First-principles data

[SCAN+rVV10] La2PdPtIn2N2 in P21/m (remark: doubtful: it includes the strain energy of another functional's geometry): E_f = -0.9 eV per atom
[r2SCAN] AuCu4NiSn2 in Amm2, orthorhombic (remark: doubtful: it includes the strain energy of another functional's geometry): E_f = 0.0 eV per atom
[WC] SrAu2P2 in I4/mmm, tetragonal (remark: doubtful: it includes the strain energy of another functional's geometry): E_f = -0.5 eV per atom
[PBEsol] AuSbSe in C2/m: E_f = -0.1 eV per atom
[rVV10] C2H6Cl5TaTe in Cmc2_1, orthorhombic: E_f = -0.7 eV per atom
[PBEsol] Ba2Bi2O7 in C2/m: E_f = -1.6 eV per atom
[r²SCAN+D3(BJ)+SOC] CAtN in R3m, rhombohedral: E_f = 0.6 eV per atom
[r2SCAN] Ir3PbB in R-3m, rhombohedral: E_f = 0.0 eV per atom